Computed values

According to r2SCAN, the Ru(Mn) defect in Sn2Mn (#140) (25% Ru) has a density of states within about 0.4 eV of the Fermi level of 0.428 states/eV per atom, a spin polarisation near the Fermi level of -15.07 %, a net spin moment of the cell of 8.46 μB and a largest spin moment on one atom of 3.430 μB.
At the r2SCAN+rVV10 level, the Re(Mn) defect in Ge2MnSe4 (#166) (1 in 4) shows a density of states within about 0.4 eV of the Fermi level of 0.315 states/eV per atom and a largest spin moment on one atom of 4.123 μB.
According to vdW-DF3-opt2, the neutral H(i) defect in Pt2NbMg (#123) (32-atom cell) has a density of states within about 0.4 eV of the Fermi level of 0.425 states/eV per atom.
According to vdW-DF-cx, a neutral Pt-on-Bi antisite in Pt5SiBi (P4/mmm) (28-atom cell) (remark: doubtful: the average over energy may be far from the value at the Fermi level itself, and can even change the other way) has a density of states within about 0.4 eV of the Fermi level of 0.493 states/eV per atom.
At the r2SCAN level, the Mo(Bi) defect in Bi2Ta3S6 (#193) (1 in 8) (remark: doubtful: two programs disagree under PBEsol) shows a density of states within about 0.4 eV of the Fermi level of 0.366 states/eV per atom, a net spin moment of the cell of 2.713 μB and a largest spin moment on one atom of 2.931 μB.
According to HSE06, Ga4YLaCa2Si4 (#12) has a density of states within about 0.4 eV of the Fermi level of 0.298 states/eV per atom.
At the r2SCAN level, the Ga(Pd) defect in C11b PdTi2 (1 in 9) shows a density of states within about 0.4 eV of the Fermi level of 0.724 states/eV per atom.
At the r2SCAN level, the Cd(Ca) defect in ordered Ba0.5Sr0.25Ca0.25 (#216) (1 in 8) shows a density of states within about 0.4 eV of the Fermi level of 1.374 states/eV per atom.